With r2SCAN, we obtain for Rb2IrO4 in I4/mmm a magnetic moment of 0.33 μB per atom. With r2SCAN+rVV10, we obtain for BiPoF in R3m a magnetic moment of 0.00 μB per atom. Calculations on Mg3Ru2 in P4132 with r2SCAN yield a magnetic moment of 0.00 μB per atom. With PBE, we obtain for GeF2 in P41212 a magnetic moment of 0.00 μB per atom. Calculations on ScPdSi in P-62m with r2SCAN yield a magnetic moment of 0.00 μB per atom. With HSE06, we obtain for TiBAsO6 in Fdd2 a magnetic moment of 0.00 μB per atom. Calculations on CsHgI3 in P21/c with r2SCAN+rVV10 yield a magnetic moment of 0.00 μB per atom. Calculations on NaLiCrO4 in I-4 with PBE yield a magnetic moment of 0.00 μB per atom. Calculations on titanium ditelluride (TiTe2) in R-3m with r2SCAN+rVV10 yield a magnetic moment of 0.00 μB per atom. With r2SCAN, we obtain for CsCoFeO4 in I-4 a magnetic moment of 0.00 μB per atom. Calculations on Mn4As2S in Pmmn with r2SCAN yield a magnetic moment of 0.00 μB per atom. Calculations on Li4RhH5 in I4/mmm with r2SCAN yield a magnetic moment of 0.00 μB per atom. Calculations on NaHfON in P2/m with r2SCAN+rVV10 yield a magnetic moment of 0.00 μB per atom. With HSE06, we obtain for RbYS2 in P-6m2 a magnetic moment of 0.00 μB per atom. Calculations on Nb2Mo2O11 in C2/m with r2SCAN yield a magnetic moment of 0.00 μB per atom. Calculations on P4OS3 in R3m with r2SCAN+D4 yield a magnetic moment of 0.00 μB per atom.